DFT results

gaseous InCpMe⁺, cation of: (cyclopentadienyl)(methyl)indium | ωB97M-V//ωB97X-D3(BJ) | ground-state 2S + 1 value: 1
dissociation of adsorbed CH$_{3}$C(CH$_{2}$)CH$_{3}$ into CH$_{3}$C(CH$_{2}$)CH$_{2}$* and H* on Si-terminated Mo$_{3}$Si(110) | RPBE//rev-vdW-DF2 (remark: not checked against measurements) | ΔE$_{rxn}$ (species adsorbed separately): 0.27 eV